Task: estimate the r2SCAN+rVV10 result for C10H8MnN6O4S2 in P-1.
Answer: elastic constant (C11) 26.5 GPa, elastic constant (C12) 14.2 GPa, elastic constant (C13) 14.9 GPa, elastic constant (C22) 25.6 GPa, elastic constant (C23) 14.0 GPa and elastic constant (C33) 31.1 GPa

Q: What does r2SCAN+U give for NiCr3O6 in R3?
A: The elastic constant (C11) is 349 GPa, the elastic constant (C12) is 183 GPa, the elastic constant (C13) is 159 GPa, the elastic constant (C33) is 344 GPa, the elastic constant (C44) is 120 GPa and the elastic constant (C14) is -18.1 GPa.

Task: estimate the DFT (r2SCAN) result for DyNiB4 in I4/mmm.
Answer: elastic constant (C11) 407 GPa, elastic constant (C12) 113 GPa, elastic constant (C13) 63.8 GPa, elastic constant (C33) 501 GPa, elastic constant (C44) 128 GPa and elastic constant (C66) 149 GPa

Q: What does DFT (r2SCAN) give for Sr8Rh3TaO16 in I-4?
A: The elastic constant (C16) is -0.6 GPa.